First-principles data

HSE06 run on CsLaCdSe3 (cesium lanthanum cadmium selenide) (Cmcm) finished: lowest formation energy of an AB + BA antisite defect pair = 1.97 eV
r²SCAN run on Mn3Co4Ge (Im-3m), elements: metals finished: lowest formation energy of an AB + BA antisite defect pair = -0.06 eV
r²SCAN run on ε-Cu3Sb finished: lowest formation energy of an AB + BA antisite defect pair = 0.85 eV
r²SCAN run on V5InC2 (Immm) finished: lowest formation energy of an AB + BA antisite defect pair = 2.60 eV
HSE06 run on BaErCuS3 (Cmcm) finished: lowest formation energy of an AB + BA antisite defect pair = 2.89 eV
r²SCAN run on intermetallic Sc4NiZn (F-43m) finished: lowest formation energy of an AB + BA antisite defect pair = 0.50 eV
r²SCAN run on D023 HfAl3 finished: lowest formation energy of an AB + BA antisite defect pair = 2.25 eV
r²SCAN run on intermetallic MnCo5Al4 (P4/mmm) finished: lowest formation energy of an AB + BA antisite defect pair = 0.02 eV
r²SCAN run on SrCaAuN (strontium calcium gold nitride) (Cmcm) finished: lowest formation energy of an AB + BA antisite defect pair = 0.43 eV
r²SCAN run on intermetallic Pt3Ga (P4/mbm) finished: lowest formation energy of an AB + BA antisite defect pair = 1.35 eV
r²SCAN run on Zr3Te (I-4) finished: lowest formation energy of an AB + BA antisite defect pair = 2.13 eV
r²SCAN run on Mn5Ge (manganese germanide) (Cmmm) finished: lowest formation energy of an AB + BA antisite defect pair = 0.80 eV